Calculated properties

When a neutral In atom on Ga's site in clean GaAs(110), strained by −3.0% in its plane (1.27 nm² cell) is calculated with r2SCAN+rVV10, the mean length of the In atom's bonds to the host (in the top atomic layer) is 2.56 Å, the mean length of the In atom's bonds to the host (in the second atomic layer) is 2.60 Å, the mean length of the In atom's bonds to the host (in the third atomic layer) is 2.56 Å, the mean length of the In atom's bonds to the host (in the fourth atomic layer) is 2.56 Å and the mean length of the In atom's bonds to the host (in the sixth atomic layer) is 2.55 Å.

When a neutral In atom on Ge's site in H-passivated Ge(001)-(2×1) (surface supercell of 1.28 nm²) is calculated with r2SCAN+rVV10, the mean length of the In atom's bonds to the host (in the sixth atomic layer) is 2.56 Å, the mean length of the In atom's bonds to the host (in the ninth atomic layer) is 2.56 Å and the mean length of the In atom's bonds to the host (in the top atomic layer, without that site's H) is 2.59 Å.